- amorphous In-Ga-O with In:Ga = 3:1, Ga atom (bonded to 4 O; to 6 O without the defect; 2.49 Å from the defect) at an O vacancy holding one H (charge +1; as H on metal; the missing O was bonded to 3 In and 1 Ga; nearest metals In at 2.0 Å, In at 2.4 Å, Ga at 2.5 Å, In at 2.6 Å and In at 2.8 Å): LAK on r2SCAN geometries (remark: such values missed their lab check; a learned potential made the glass; includes a lasting rearrangement of the glass) ⁷¹Ga quadrupolar coupling constant C_Q 27.7 MHz
- alpha-SnO (P4/nmm), vacancy of Sn next to interstitial H, charge -1, C1 but nearly Cs symmetry, local vibrational mode: the 2nd highest of 3, a bend or wag of H across its bond to O: r²SCAN Δω_harm (H→D at the defect) -190.4 cm⁻¹, harmonic frequency ratio r = ω(H)/ω(D) for deuterium substitution of the defect's hydrogen 1.328, change in harmonic vibrational frequency on ¹⁸O labelling of one ¹⁶O lying 0.97 Å from the H of the defect -3.7 cm⁻¹
- ferroelectric orthorhombic HfO2, tungsten substitutional on hafnium, net spin 0 μB at charge -4 and 1 μB at charge -5: HISS (remark: one charge is never the lowest (negative U); an unsure charge correction; such barriers missed their lab check, and real ones can be far lower) classical barrier to electron trapping by the defect in charge state -4, from configuration-coordinate curves 0.08 eV, nonradiative electron capture barrier in the Marcus approximation, charge state -4 before capture 0.09 eV
- PtAl2 (Fm-3m, no. 225), fluorite-type structure, under a constant hydrostatic pressure of 8 GPa, in tension along [100], other stresses relaxed, stress and strain counted from the hydrostatic state: RPBE (remark: past the first instability in r2SCAN) tensile Cauchy stress σ at a strain of 25% 19.8 GPa, tensile Cauchy stress σ at a strain of 27.5% 22.2 GPa, tensile Cauchy stress σ at a strain of 30% 24.7 GPa, tensile Cauchy stress σ at a strain of 32.5% 27.5 GPa, tensile Cauchy stress σ at a strain of 35% 30.1 GPa, tensile Cauchy stress σ at a strain of 37.5% 32.4 GPa
- aminobenzene on an otherwise adsorbate-free Au(111) facet, coverage 0.86 per nm², intact: r2SCAN+rVV10 (remark: this method missed its lab check; the real surface's reconstruction is left out) adsorption energy, negative when adsorption is favourable -1.17 eV
- ZnO, rhodium substitutional on zinc, charge +1, spin 1, about C3v symmetry, nucleus: O with 3 Zn at 1.97 to 2.01 Å and 1 Rh at 2.04 Å, 2.04 Å from the atom with the most spin, mean of 3 alike: r2SCAN on HSE06 geometries nuclear quadrupole coupling constant of ¹⁷O 2.62 MHz, ∫(ρ↑ − ρ↓) dV over the atom's Voronoi cell 0.180 electrons
- HfZrO4 (Pc), La on Zr's site next to W on Hf's site, polar orthorhombic phase, Hf and Zr in alternate (001) planes, charge -2, spin 3/2, about C1 symmetry, nucleus: Zr with 7 O at 2.05 to 2.25 Å, 3.38 Å from the atom with the most spin: HSE (remark: hardly checked against measurements for such a metal; the isotropic part is numerically unsure by about 3 MHz; the isotropic part lacks core polarization) ⁹¹Zr Fermi contact term A_iso -5.22 MHz
- gaseous CoCl2(NHMe2), name: dichloro(dimethylamine)cobalt: binary-encounter-Bethe (BEB) theory on G0W0 levels//ωB97X-D3(BJ) (remark: not checked against measurements) total ionisation cross section σ_ion for 70 eV electrons 18.0 Å², total ionisation cross section σ_ion for 100 eV electrons 17.9 Å², total ionisation cross section σ_ion for 200 eV electrons 14.8 Å², total ionisation cross section σ_ion for 500 eV electrons 9.06 Å², total ionisation cross section σ_ion for 1000 eV electrons 5.60 Å²
- reaction Cu(P(CH3)3)(Cp)* + H* → Cu(P(CH3)3)* + CpH* on Al/Cu-terminated η2-CuAl(001) (axes b < c < a): rev-vdW-DF2 (remark: the saddle is only one stage's, and another may be higher; DFT didn't follow the whole path) transition-state Cu–C bond length for the bond being broken 2.48 Å, r(C···H) of the newly forming bond in the transition structure 1.68 Å, ν_imag of the transition state (magnitude, slab frozen) 697 cm⁻¹, net charge on the adsorbate at the saddle point (Bader partitioning) -1.70 e, ΔE_ZPE‡ for the forward reaction -0.07 eV
- cubic In2O3, tungsten substitutional on indium paired with a nitrogen substitutional on oxygen, charge +2, C1 symmetry, atom: the defect's N, with 1 W, 3 In and 4 O as neighbours: r²SCAN highest single-atom vibrational wavenumber with all other atoms frozen 869 cm⁻¹, Einstein wavenumber along the intermediate principal axis (all other atoms fixed) 411 cm⁻¹, Einstein wavenumber along the softest principal axis (all other atoms fixed) 362 cm⁻¹
- RuO2 (P42/mnm, no. 136), Ar at a vacancy trap on the O sublattice, Ar next to 3 Ru and 9 O: r²SCAN (remark: run without spin, though r2SCAN would give the crystal moments) lowest of the three local vibrational mode energies of Ar (host atoms fixed) 14 meV, Ar LVM energy (middle of 3 modes, fixed host) 41 meV, highest of the three localised-mode energies of argon (frozen host) 52 meV
- GaN, zinc substitutional on gallium paired with a zinc substitutional on gallium, in its lowest form at each charge: DD-r2SCAN (remark: the pair may not be bound; its two charges lie on unlike sites or axes; not checked against measurements) (2-/-) charge transition level above the VBM 1.44 eV, pressure coefficient of ε(-1/-2) − EV 5 meV/GPa, ∂(E_CBM − ε(-1/-2))/∂P 32 meV/GPa
- β-Si3N4(0001) terminated with 6.0 NH2 and 6.0 NH groups per nm², reaction N-H* + FeCp2 → N-Fe(C5H5)* + CpH (first ligand exchange), 1.50 nm² cell: HSE06-D3(BJ)//r2SCAN+rVV10 (remark: r2SCAN+rVV10 missed its lab check on barriers; a spin crossing wasn't calculated; its electronic state is in doubt) forward reaction barrier from the adsorbed state 2.62 eV, TS energy vs. separated reactants 2.05 eV, reverse barrier from the adsorbed products 0.96 eV, ΔE‡_overall, largest rise from any state to a subsequent one, desorption step included 2.62 eV
- (V_O + H) near the interface of amorphous SiO2 with overlying orthorhombic Hf0.5Zr0.5O2(100), 5.9 Å into the orthorhombic Hf0.5Zr0.5O2 from interface 1: HISS (remark: one site in one model; a metastable level in HSE06; the passivant doesn't stay bonded at the defect; its depth differs with its charge; the same calculation in HSE06 missed its lab check) (+2/+1) charge transition level above the VBM of orthorhombic Hf0.5Zr0.5O2 1.71 eV
- amorphous In-Ga-O with In:Ga = 1:1, Ga atom (bonded to 5 O; 2.64 Å from the defect) at an O vacancy (charge 0; the missing O was bonded to 2 In and 2 Ga; nearest metals Ga at 1.3 Å, In at 1.9 Å, In at 2.2 Å, Ga at 2.6 Å and Ga at 3.6 Å): r²SCAN (remark: not checked against measurements; a learned potential made the glass; with the core hole its sign may differ) initial-state ΔBE(Ga 1s) vs. the Ga mean in the defect-free film 0.32 eV, Ga 1s binding energy shift in the initial-state approximation, relative to the same atom without the defect 0.17 eV
- reaction Mo(CH2CHCH2)Cp(CO)2* → MoCp(CO)2* + CH2CHCH2* on Mo(110) precovered with 4.6 O per nm², 1.75 nm² cell: optB88-vdW//rev-vdW-DF2 (remark: the same calculation in rev-vdW-DF2 missed its lab check on clean surfaces' barriers) activation energy from the adsorbed reactant 0.42 eV
- gas-phase oxidative addition Ir(MeCp) + H2S → IrH(MeCp)(SH): ωB97X-D3(BJ) Ir partial charge in the first reactant (Hirshfeld scheme) 0.03 e, length of the reacting S–H bond in the second reactant 1.34 Å, MBO(S–H) for the reacting bond in the second reactant 0.99, Hirshfeld partial charge on the S atom of the second reactant -0.13 e
- the reaction HCHO* → HCO* + H* on Ru(0001) precovered with 1.3 PhEt per nm², 1.59 nm² cell, PhEt: ethylbenzene: RPBE//rev-vdW-DF2 activation energy from the adsorbed reactant 0.08 eV
- amorphous In-Zn oxide (In:Zn = 1:3), O atom (bonded to 2 In and 2 Zn; 3.66 Å from the defect) at an O vacancy holding one H (charge +1; as H on metal; the missing O was bonded to 1 In and 3 Zn; nearest metals Zn at 1.7 Å, Zn at 2.2 Å, In at 2.2 Å, Zn at 2.5 Å and Zn at 3.2 Å): LAK on r2SCAN geometries (remark: such values missed their lab check; a learned potential made the glass) C_Q(¹⁷O) -1.84 MHz
- arsenic vacancy (V_As) close to the interface of gallium-terminated GaAs(001) with Al2O3, 7.6 Å into the GaAs from interface 1, the upper cation-terminated (001) face of GaAs against Al2O3, at a site bonded to 4 Ga: HSE (remark: one site in one model; a metastable level; the defect moves or rebonds away from this site; not converged with the cell's size; this method missed its lab check; includes rebonding) optical (vertical) defect level for charge -2 → -3, referenced to the valence band edge of GaAs 1.24 eV, Franck-Condon relaxation energy in charge state -3 after the vertical transition from -2 0.54 eV, optical (vertical) defect level for charge -3 → -2, referenced to the valence band edge of GaAs 0.52 eV, Franck-Condon relaxation energy in charge state -2 after the vertical transition from -3 0.18 eV, mass-weighted atomic displacement on charge capture or emission, ΔQ (-2/-3) 8.1 amu^½ Å
- InSb (F-43m) with Be on 3.12% of the In sites (4.5×10²⁰ cm⁻³), periodic array of neutral dopants, at the undoped r2SCAN+rVV10 lattice, no spin-orbit coupling: LAK on r2SCAN geometries (remark: not checked against measurements) valence band maximum relative to the Fermi level 0.193 eV, energy difference between the conduction band edge and the Fermi level (Ec − EF) 0.552 eV
- Mg_Ga substituent at a Ga dangling-bond site with three N back-bonds near the SiO2/polar-Al0.25Ga0.75N interfaces, 0.6 Å into the Al0.25Ga0.75N from interface 1, the metal face, (0001), of Al0.25Ga0.75N against SiO2: HSE (remark: one site in one model; a hybrid's energy for a metal is a doubtful reference; not checked against measurements) passivation reaction energy (negative if exothermic) exchanging atoms with hcp Mg and α-Ga (Fermi level at mid-gap of Al0.25Ga0.75N) -0.80 eV
- pristine (010) facet of β-phase Ga2O3, C atom (bonded to H and 2 O, and to O of the surface) of intact adsorbed HCOOH, coverage 0.73 per nm²: PBEsol ΔSCF on r2SCAN+rVV10 geometries (remark: not checked against measurements; the surface is metastable, as it has a lower form; at best metastable, as a reacted form is lower; a bond of the surface opens) C 1s core-level shift relative to C bonded to H and 2 O in gas-phase HCOOH -0.94 eV
- ZrSiO4 (I41/amd, no. 141), phosphorus substitutional on silicon paired with a phosphorus substitutional on silicon, charge +1, spin 1/2, about Cs symmetry, nucleus: P with 4 O at 1.53 to 1.55 Å, part of the defect, 3.02 Å from the atom with the most spin: r2SCAN on HSE06 geometries (remark: this charge is never the stable one) ∫(ρ↑ − ρ↓) dV over the atom's Voronoi cell 0.000 electrons